DFT results

| Crystal | Symmetry | System | Functional | Lowest ω$_{opt}$(Γ) (< 0 if imaginary) [cm^-1] |
|---|---|---|---|---|
| ZrRuCoAl | #216 | - | DFT (PBEsol) | 216.9 |
| Pd2NiSn | P4/mmm | - | HSE06 hybrid DFT | 108.1 |
| C3H3IN2O3 | P21/m | at 3 GPa | MACE-MPA-0+D3(BJ) (machine-learned potential) | 57.16 |
| V$_{3}$W$_{6}$Mo$_{2}$ | #12 | - | PET-OMat-S (machine-learned potential) | 59.53 |